Computed values

Crystal  Space group  Case  Theory  Mean distance to the nearest neighbour [Å]  Distance between the film's outermost nuclei [Å]  Shortest distance between two atoms [Å]
KBiTe2  R-3m  (10-10) surface, 5.2 Å film  r²SCAN  3.094  4.029  2.839